With PBEsol on HSE06 geometries, we obtain for a substitutional titanium impurity at the silicon site adjacent to the silicon vacancy in 4H-SiC (4H polytype, charge -3, spin 1/2, on the hexagonal site of Si and the quasi-cubic site of Si, about C1 symmetry, nucleus: C with 3 Si at 1.80 to 1.82 Å, 3.37 Å from the atom with the most spin) (remark: rough, as it's sensitive to the k-mesh) a carbon-13 contact hyperfine coupling of 19.8 MHz and an axial component b of the carbon-13 hyperfine tensor (A∥ = a + 2b) of 10.0 MHz.